Computed values

crystal & space group & system & method & Gd IS (vs. SmPd$_3$ source) [mm/s] & Gd Mössbauer quadrupole coupling constant e²qQ [mm/s] & Gd-site V$_{zz}$ [×10²¹ V/m²] & gadolinium electric field gradient (EFG) asymmetry parameter \\
\hline
GdAg$_2$ & No. 139 & 155Gd nuclear gamma resonance (NGR) spectrum & DFT-r2SCAN & 0.25 & 0.10 & 0.22 & 0.30 \\